Simulation summary

Q: What does binary-encounter-Bethe (BEB) theory on Hartree-Fock orbitals with an ωB97M-V threshold give for gaseous YCl (name: yttrium monochloride) (remark: not checked against measurements; Hartree-Fock's electronic state may differ from DFT's)?
A: The total electron-impact ionization cross section at 50 eV is 9.21 Å², the total electron-impact ionization cross section at 70 eV is 8.95 Å², the total electron-impact ionization cross section at 100 eV is 8.18 Å², the total electron-impact ionization cross section at 200 eV is 6.01 Å², the total electron-impact ionization cross section at 500 eV is 3.36 Å² and the total electron-impact ionization cross section at 1000 eV is 2.00 Å².

Task: estimate the scalar-relativistic CCSD(T) result for a two-atom system of uncharged Ar and Fe in free space (pair energy minus the sum of the isolated-atom energies, lowest state found) (remark: not checked against measurements).
Answer: interaction energy (2 Å apart) 1.883 eV, interaction energy (2.4 Å apart) 0.762 eV, interaction energy (2.6 Å apart) 0.511 eV, interaction energy (2.8 Å apart) 0.325 eV and interaction energy (3 Å apart) 0.202 eV

Task: estimate the r2SCAN+rVV10//rev-vdW-DF2 result for the reaction TiCp(NH)Cl* → TiCpCl* + NH* on N/Ti-terminated TiN(100) (remark: this method puts whole depositions too far uphill).
Answer: reaction energy (each species adsorbed separately) 1.82 eV

Task: estimate the r2SCAN molecular dynamics result for one impact of a neutral 25 eV Ar atom on bare m-HfO2(-111) surface (incident along the normal, aimed at a point 0.1 Å from the middle of the widest gap between the top atoms, on a line that passes 0.30 Å from O 2.0 Å below the top and 1.78 Å from Hf 1.5 Å below the top, slab at 0 K, at the moment of the greatest force on the projectile) (remark: one trajectory, not a mean).
Answer: force on the projectile 25.3 eV/Å, distance from the projectile to the nearest O atom 1.69 Å, depth of the projectile (below the host's highest atom, negative above it) 0.64 Å and kinetic energy of the projectile 6.98 eV

Task: estimate the RPBE//rev-vdW-DF2 result for HCHO/Mo5Si3(110) (Si-terminated) (remark: the same calculation in rev-vdW-DF2 missed its lab check on binding energies).
Answer: harmonic free energy of adsorption at 10 Pa (200 °C) 0.32 eV, harmonic free energy of adsorption at 10 Pa (300 °C) 0.59 eV and harmonic free energy of adsorption at 10 Pa (400 °C) 0.86 eV

Task: estimate the DD-r2SCAN result for an As vacancy defect (Vac_{As}) in zincblende aluminium arsenide (minimum-energy configuration at every charge state) (remark: not checked against measurements).
Answer: lowest principal value of the elastic dipole (positive if it expands the crystal) (charge -1, Fermi level at the valence band top) -16.4 eV, middle principal value of the elastic dipole (positive if it expands the crystal) (charge -1, Fermi level at the valence band top) -16.4 eV and highest principal value of the elastic dipole (positive if it expands the crystal) (charge -1, Fermi level at the valence band top) -1.9 eV

Q: What does LAK on r2SCAN geometries give for an O atom (of a hydroxyl; neighbours In at 2.26 Å (which has 6 O), In at 2.30 Å (6 O), In at 2.46 Å (6 O); H at 0.970 Å; 0.97 Å from the defect) at interstitial H (charge -1; as a hydroxyl; nearest metals In at 2.5 Å, In at 2.7 Å, Zn at 2.7 Å, In at 2.7 Å and In at 2.9 Å) in underdense amorphous InGaZnO4 of density 5.53 g/cm³ (remark: such values missed their lab check; a learned potential made the glass; metals trap two of the electrons, and in HSE06 such forms are almost never as stable as charge +1; includes a lasting rearrangement of the glass; the sign means little, as η is near 1)?
A: The quadrupole coupling C_Q of ¹⁷O is -6.43 MHz and the field-gradient asymmetry η is 0.77.

Q: What does TASK on r2SCAN geometries give for R3m-structured InGaZnO4 with 7.7×10²⁰ Si atoms per cubic centimeter in place of 6.25% of its Ga atoms (crystalline, Ga and Zn in distinct layers, ordered neutral dopants, lattice constants fixed at pristine r2SCAN values, SOC neglected) (remark: not checked against measurements)?
A: The Fermi level above the conduction band edge is 0.921 eV.

Q: What does transition-state theory on optB88-vdW//r2SCAN+rVV10 give for MoOF4 adsorbed on a full inhibitor layer of bis(dimethylamino)dimethylsilane (bound by SiMe2(NMe2)2 → SiC6H17N2* + ½ H2; 2.0 per nm²) on clean Mo(110) (1.54 nm² supercell, gas pressure 10 Pa) (remark: not checked against measurements; the inhibitors move aside, over an unknown barrier; with estimated vibrations)?
A: The log10 of the equilibrium fractional coverage by the intact molecule, ignoring reactions (400 °C) is 0.0.

Q: What does r2SCAN meta-GGA give for an O atom (bonded to 3 Ga; 3.38 Å from the defect) at interstitial H (charge +1; as a hydroxyl; nearest metals Ga at 2.4 Å, Zn at 2.4 Å, Ga at 2.6 Å, Ga at 3.1 Å and Ga at 3.2 Å) in amorphous gallium zinc oxide with an atomic Ga:Zn ratio of 5:1 (remark: such values missed their lab check; a learned potential made the glass)?
A: The quadrupole coupling C_Q of ¹⁷O is 5.68 MHz and the field-gradient asymmetry η is 0.58.

Q: What does LAK + Boltzmann transport with a constant relaxation time give for L21 Ni2CuSn (relaxed using the r2SCAN functional) (remark: the same calculation in r2SCAN missed its lab check on Hall coefficients for a constant mean free path; the lattice has imaginary phonons at 295 K in one or more functionals)?
A: The ordinary weak-field Hall coefficient at 295 K (negative if electron-like) is 0.321 ×10⁻¹⁰ m³/C.

Q: What does r2SCAN meta-GGA give for an extra indium atom in sp² amorphous BN (E_F at midgap) (remark: not checked against measurements; the glass is a bond-switching model)?
A: The most stable charge state is 1 e.

Task: estimate the ωB97M-V//ωB97X-D3(BJ) result for the gas-phase dissociative ionization e⁻ + SeMe(NCO) → Se(NCO)⁺ + CH3 + 2 e⁻ (remark: not checked against measurements).
Answer: thermochemical threshold energy at 0 K 11.62 eV

Task: estimate the r2SCAN + transition-state theory with r2SCAN vibrations result for Al3 Ru2 [I4/mmm] (0.2 at% Ru above stoichiometry) (remark: this method missed its lab check on diffusion in compounds; uses lower magnetic states in which it wasn't relaxed; a lower path may exist).
Answer: Arrhenius activation energy at 300 °C of the net-transport (not tracer) diffusivity of whole formula units (in the basal plane) 2.49 eV, log10 of the net-transport (not tracer) diffusivity of whole formula units in cm²/s at 100 °C (in the basal plane) -36.7, log10 of the net-transport (not tracer) diffusivity of whole formula units in cm²/s at 300 °C (in the basal plane) -24.9, log10 of the net-transport (not tracer) diffusivity of whole formula units in cm²/s at 400 °C (in the basal plane) -21.7, prefactor of the net-transport (not tracer) diffusivity of whole formula units (in the basal plane) 0.0009 cm²/s and activation volume of the net-transport (not tracer) diffusivity of whole formula units (in the basal plane) 0.49 atomic volumes

Q: What does PBEsol ΔSCF on HSE06 geometries give for an N atom (bonded to 1 H at 1.00 Å, 1 Al at 1.91 Å and 2 Ga at 1.97 Å; bonded to the added H; 6.4 Å into the Al0.25Ga0.75N from the interface at the Ga face (0001) of GaN) at interstitial H (charge +1; 5.4 Å into the Al0.25Ga0.75N from the interface at the Ga face (0001) of GaN) in a stack of coherent epitaxial film of Al0.25Ga0.75N on the (0001) surface of GaN (remark: atoms' shifts narrowly missed their lab check; one small model of the interface; the alloy is an ordered stand-in)?
A: The core-level N 1s binding-energy shift (relative to the same atom without the defect) is 1.12 eV, the initial-state part of the N 1s shift (relative to the same atom without the defect) is 0.74 eV and the final-state (screening) part of the N 1s shift (relative to the same atom without the defect) is 0.38 eV.

Q: What does PBEsol + harmonic transition-state theory on rescaled r2SCAN geometries and vibrations give for N_{i} diffusion in columbium [Im-3m] (exposed to N2 at 1 bar, extrapolated from infinite dilution, ignoring compound formation) (remark: the same calculation in r2SCAN missed its lab check on diffusivities; beyond the dilute limit, so only a formal value)?
A: The log10 of the permeability in atoms/(m s) (100 °C) is 35.3, the log10 of the permeability in atoms/(m s) (400 °C) is 27.6 and the log10 of the permeability in atoms/(m s) (800 °C) is 24.2.

Q: What does PBEsol ΔSCF on r2SCAN geometries give for an O atom (bonded to 2 Hf at 1.98 to 2.00 Å and 1 W at 2.12 Å; 2.2 Å into the amorphous HfO2 from the electrode's outer plane) in a stack of W(110)/a-HfO2/W(110) (remark: atoms' shifts narrowly missed their lab check; one small model of the interface; the stack has a lower, rebuilt form; the shift's zero is unsure by a few tenths of an eV)?
A: The core-level O 1s binding-energy shift (relative to the mean line 3 to 5.5 Å from the metal in the amorphous HfO2) is 0.25 eV, the initial-state part of the O 1s shift (relative to the mean line 3 to 5.5 Å from the metal in the amorphous HfO2) is 0.58 eV and the final-state (screening) part of the O 1s shift (relative to the mean line 3 to 5.5 Å from the metal in the amorphous HfO2) is -0.33 eV.

Q: What does RPBE//rev-vdW-DF2 give for adsorbed H2 + adsorbed F → adsorbed HF + adsorbed H over Ir(211) (remark: not checked against measurements)?
A: The reaction energy (each species adsorbed separately) is -0.58 eV.

Q: What does PBEsol + Boltzmann transport with a constant mean free path give for Mg3 Pd1 [P63/mmc] (relaxed using the r2SCAN functional) (remark: not checked against measurements)?
A: The transverse orbital magnetoresistance Δρ/ρ (averaged over three axes, with field times mean free path at 100 T nm) is 2.7 %, the transverse orbital magnetoresistance Δρ/ρ (averaged over three axes, with field times mean free path at 1000 T nm) is 46 %, the longitudinal orbital magnetoresistance Δρ/ρ (averaged over three axes, with field times mean free path at 100 T nm) is 1.5 % and the longitudinal orbital magnetoresistance Δρ/ρ (averaged over three axes, with field times mean free path at 1000 T nm) is 24 %.

Task: estimate the rev-vdW-DF2 result for SiH2I(ads) → SiHI(ads) + H(ads) on Si-terminated Mo3Si(110).
Answer: Si-H distance in the transition state (breaking bond) 2.01 Å, magnitude of the transition state's imaginary frequency (rigid slab) 431 cm-1, net Bader charge on the adsorbate in the transition state -0.36 e and zero-point correction to the forward barrier -0.07 eV

Task: estimate the DFT (PBEsol) result for a perovskite superlattice with SrTiO3 and SrHfO3 layered parallel to the (111) plane (cation planes per layer: 1/1, cell: stress-free, space group: P21/c, axes: pseudocubic a ≤ b ≤ c, T: 0 K, single domain, constant strain) (remark: the same calculation in r2SCAN+rVV10 missed its lab check; omits the quantum motion that keeps real SrTiO3 non-polar).
Answer: lowest principal static permittivity 53.0, middle principal static permittivity 60.9 and highest principal static permittivity 68.6

Task: estimate the DD-PBE0 result for the O-site N dopant in amorphous InGaZnO (In/Ga/Zn = 3/1/2) (site: O, original bonds: O–In 2.08 Å, O–In 2.09 Å, O–In 2.12 Å) (remark: a learned potential made the glass; not checked against measurements, and a related check on crystals missed; a single hole may be bound too weakly; one site in one model).
Answer: effective correlation energy U 0.77 eV

Task: estimate the harmonic transition-state theory on RPBE//rev-vdW-DF2 result for scission of surface-bound SiH2N(CH3)2 into surface-bound N(CH3)2 and SiH2 on W(110).
Answer: log10 of the forward rate constant in s⁻¹ (200 °C) 10.5, log10 of the forward rate constant in s⁻¹ (300 °C) 11.1, log10 of the forward rate constant in s⁻¹ (400 °C) 11.5 and log10 of the backward rate constant in s⁻¹ (300 °C, per site at unit coverages) 7.1

Q: What does r2SCAN meta-GGA give for the (111) twin boundary in monoclinic ZrO2?
A: The radius of the largest interstitial hole, to the nearest nucleus is 2.20 Å.

Q: What does r2SCAN molecular dynamics give for one impact of a neutral 4 eV Xe atom on clean Pt(111) (45° off normal, 0 K slab, initial line of flight 1.40 and 1.12 Å from two outermost-layer Pt atoms) (remark: not checked against measurements; one trajectory, not a mean)?
A: The number of the slab's bonds left broken is 0.00.

Task: estimate the r2SCAN+rVV10 result for the reaction Si-O + HF → Si-F + H-O of one molecule with one Si-O bond in amorphous Si28B6P4O75 (BPSG, 3 B : 2 P : 14 Si) (attack at the Si of one SiO4 unit, 1.61 Å bond taken as typical, leaving O shared by 2 Si with a bridging angle of 137°) (remark: barely checked against measurements; the glass is a bond-switching model; probably about 0.2 eV too low, to judge by coupled cluster on molecules; the highest of 2 saddles).
Answer: transition-state energy (relative to the free gas and the empty glass) 0.84 eV and activation barrier (from the molecule's lowest state beside the bond) 1.14 eV

Task: estimate the r2SCAN+rVV10 result for the reaction CH3* + H* → CH4(g) (recombinative desorption) at two bonded surface atoms (Ga-CH3 and N-H) on otherwise unpassivated GaN(11-20) surface (1.14 nm² surface cell).
Answer: zero-point correction to the activation barrier -0.14 eV and zero-point correction to the reaction energy (to the separated products) -0.07 eV

Q: What does r2SCAN+rVV10 give for the etch step (*N)2(*NH)Sn(NH2) + HF(g) + H2O(g) → (*N)2(*NH)SnF + H2O(g) + NH3(g) (HF replacing NH2, with H2O as the proton's relay; Sn in place of the reacting Si atom) on (0001) surface of β-Si3N4 terminated by NH2 (6.0 nm⁻²) and NH (6.0 nm⁻²) (1.50 nm² surface cell)?
A: The length of the new Sn-F bond in the product is 1.94 Å.

Q: What does r2SCAN+rVV10 give for a free-standing (001) slab of polar orthorhombic (Pca21) Hf0.5Zr0.5O2 with 6 cation layers (polar axis c, Hf and Zr in alternate planes, 1×2 cell, with 2 × (OH⁻ added on the positive face and H⁺ added on the negative face), doped with 2 Y for Hf and 1 O vacancy per 53 Å² cell, dopants in the outermost cation layer at the polarization's negative face) (remark: this method missed its lab check; the doped film is only metastable with the dopants in the middle; includes a lasting rearrangement of the host with the dopants in the middle)?
A: The segregation energy from the film's middle (negative if favorable) is -0.427 eV per Y.

Q: What does HSE06 hybrid DFT give for Zr on Mo's site beside a vacancy of Te in free-standing monolayer 2H-MoTe2 (remark: a lower bound, as the guest's own compounds aren't counted; not checked against measurements)?
A: The formation energy when neutral (Mo-rich, with Zr from hcp Zr) is 0.73 eV and the formation energy when neutral (Te-rich, with Zr from hcp Zr) is 0.24 eV.

Q: What does r2SCAN + T-matrix and Boltzmann transport give for a Ca dopant on an Al site (Ca_{Al}) in α-aluminum(III) oxide [R-3c] (q = -1, without phonon-carrier scattering, orientational average) (remark: this method missed its lab check on dopants that give free carriers; the defect's scattering is probably a little low)?
A: The lattice thermal conductivity at 300 K (1e17 defects/cm³) is 39.5 W/(m K), the lattice thermal conductivity at 300 K (1e18 defects/cm³) is 39.4 W/(m K), the lattice thermal conductivity at 300 K (1e19 defects/cm³) is 38.2 W/(m K), the lattice thermal conductivity at 300 K (1e20 defects/cm³) is 31.6 W/(m K) and the lattice thermal conductivity at 300 K (1e21 defects/cm³) is 17.9 W/(m K).

Q: What does harmonic transition-state theory on r2SCAN+rVV10//rev-vdW-DF2 give for the reaction Al(N(CH3)2)2* + TaCl5* → Al(N(CH3)2)2Cl* + TaCl4* on Al-terminated Al3Ta(110) (remark: the same calculation in rev-vdW-DF2 missed its lab check on barriers; the program warned about an electronic state)?
A: The log10 of the backward rate constant in s⁻¹ (300 °C, per site at unit coverages) is -2.0.